With r²SCAN with HSE06 band edges, we obtain for F on O's site in KTlO2 (space group R-3m) (remark: further charges may be stable) a transition level below conduction band (+1/0) of 0.03 eV.
Calculations on the (010) surface of Cd2ZnO3 (space group Imm2) (ending in Cd over O, from the bulk band edges) with HSE yield an electron affinity of 5.1 eV.
Calculations on a (10$\bar{1}$0)-oriented surface of InCuNd (space group P$\bar{6}$2m, No. 189) (terminated by Nd over Cu) with r²SCAN yield an outer atoms move out from slab middle (Nd) of -0.18 Å.
Calculations on a Cu vacancy in Cu$_{2}$AgSbS$_{4}$ (space group I$\bar{4}$2m, No. 121) with HSE yield a transition level above valence band (0/-1) of 0.02 eV and a transition level below conduction band (0/-1) of 0.69 eV.